Calculations on Bi2CdPtO6 [R3] with r2SCAN yield a hole effective mass in the ab plane of 1.9 m₀ and a hole effective mass along the c axis of 4.4 m₀.
Calculations on Rb2ReI4Br2 [#12] with r2SCAN+rVV10 yield a hole mass 12° off the bc-plane normal of 1.4 m₀, an effective hole mass along a direction tilted 12° from the c axis of 1.6 m₀ and a hole effective mass along b of 27 m₀.
Calculations on Na4Ge2Se5 [#2] with r2SCAN+rVV10 yield a hole effective mass mh* at 11° to the [110] axis of 1.6 m₀, a hole effective mass mh* at 20° to the [10−1] axis of 5.7 m₀ and a hole effective mass mh* at 6° to the [1−11] axis of 7.1 m₀.
With r2SCAN, we obtain for Li2ZnCl4 [#62] an effective hole mass parallel to a of 2.3 m₀, a hole effective mass along b of 3.0 m₀ and a hole effective mass along the c axis of 4.7 m₀.
Calculations on IrPS [#14] with r2SCAN yield a hole effective mass mh* at 4° to the [10−1] axis of 0.22 m₀, a hole effective mass mh* at 4° to the [101] axis of 0.53 m₀ and a hole effective mass along b of 0.89 m₀.
Calculations on Ag2Te [#164] with r2SCAN+rVV10 yield a hole effective mass in the ab plane of 0.46 m₀ and a hole effective mass along the c axis of 3.8 m₀. In the lab, Ag2Te (β, Fm-3m) shows a hole mass of 1.5 m_e.
With r2SCAN+U+rVV10, we obtain for VI2 [#166] a hole effective mass in the ab plane of 4.6 m₀ and a hole effective mass along the c axis of 5.7 m₀.
Calculations on Ba4AsI5 [#12] with r2SCAN+rVV10 yield a hole effective mass along b of 1.3 m₀ and a hole effective mass along the c axis of 5.3 m₀.
Calculations on Rb2Tl3InCl6 [#12] with r2SCAN+rVV10 yield a hole effective mass along b of 0.49 m₀, a hole effective mass along the c axis of 0.55 m₀ and a hole effective mass perpendicular to the bc plane of 44 m₀.
Calculations on Li3TbY2S6 [#12] with r2SCAN yield an out-of-plane hole effective mass (⊥ ab) of 0.45 m₀, an effective hole mass parallel to a of 2.3 m₀ and a hole effective mass along b of 2.3 m₀.
With r2SCAN+rVV10, we obtain for Ca2MgBiSb [#36] a hole effective mass along the c axis of 0.12 m₀, a hole effective mass along b of 0.52 m₀ and an effective hole mass parallel to a of 0.75 m₀.
With r2SCAN+U, we obtain for MnRhTaO6 [P42nm] a hole effective mass in the ab plane of 3.7 m₀ and a hole effective mass along the c axis of 30 m₀.
Calculations on KMnFeCl6 [#149] with r2SCAN+U+rVV10 yield a hole effective mass in the ab plane of 7.3 m₀ and a hole effective mass along the c axis of 17 m₀.
Calculations on AgCrO4 [P21/c] with r2SCAN+rVV10 yield a m* of holes at 4° from the a-axis of 2.5 m₀, a hole effective mass mh* at 4° from the (001) normal of 11 m₀ and a hole effective mass along b of 21 m₀.
With r2SCAN, we obtain for Tl2CrPu3O12 [#12] an effective hole mass along a direction tilted 11° from the c axis of 1.5 m₀, a hole mass 11° off the bc-plane normal of 7.3 m₀ and a hole effective mass along b of 9.4 m₀.
With r2SCAN+rVV10, we obtain for ZrHTeI [#160] a hole effective mass in the ab plane of 0.53 m₀ and a hole effective mass along the c axis of 1.4 m₀.